We ran r2SCAN+rVV10 on a gain peak (mostly the symmetric C-H stretch of CH3 bonded to Si) in the infrared difference spectrum (after less before, reacting groups only, field normal to the surface, 20 cm-1 line width) of the step O-H* + SiMe3(NMe2) → O-SiMe3* + HNMe2 on OH/H-terminated Si(100)-(2×1) (one of each per dimer, all OH on the same side of the dimer row) (1.2 nm² supercell) (remark: the product may have lower forms) and found that its harmonic wavenumber is 3014 cm-1.

When Li on Zn's site in InGaZnO4 (P2/m) (Ga and Zn ordered in rows, charge 0, spin 1/2, about C1 symmetry, nucleus: Ga with 4 O at 1.84 to 1.87 Å, 2.66 Å from the atom with the most spin) is calculated with HSE06, the quadrupole coupling eQVzz/h of ⁶⁹Ga is 10.8 MHz, the field-gradient asymmetry η is 0.63, the net spin on the atom (in its Voronoi cell) is -0.004 electrons, the net s spin on the atom (in its PAW sphere) is -0.002 electrons, the net p spin on the atom (in its PAW sphere) is -0.004 electrons and the net d spin on the atom (in its PAW sphere) is 0.001 electrons.

When the reaction Hacac → acac* + H* (by O-H scission, opening one of the surface's Si-O bonds; Hacac = acetylacetone (enol)) on non-crystalline SiO2 with 4.1 surface OH groups per square nanometer (A = 1.45 nm², P = 10 Pa) is calculated with transition-state theory on HSE06-D3(BJ)//r2SCAN+rVV10 (remark: r2SCAN+rVV10 missed its lab check on sticking probabilities; one patch of a glass that a learned potential made; the product can fall back, so it assumes a further step that takes 1 s; the slab has a lower form; with estimated vibrations), the log10 of the net rate per site in s⁻¹, ignoring competing reactions (150 °C) is -4.9, the log10 of the net rate per site in s⁻¹, ignoring competing reactions (250 °C) is -5.8, the log10 of the net rate per site in s⁻¹, ignoring competing reactions (350 °C) is -7.3 and the log10 of the net rate per site in s⁻¹, ignoring competing reactions (450 °C) is -8.3.

When a single Rh adatom at an A step (with a square microfacet) of Ru(0001) is calculated with transition-state theory on RPBE with PBEsol's prefactor (remark: the same calculation in r2SCAN+rVV10 missed its lab check on barriers), the rate per path of hopping along the step's foot (25 °C) is 0.049 s⁻¹, the rate per path of hopping along the step's foot (100 °C) is 32 s⁻¹, the rate per path of hopping along the step's foot (250 °C) is 52000 s⁻¹ and the rate per path of hopping along the step's foot (400 °C) is 3.1e+06 s⁻¹.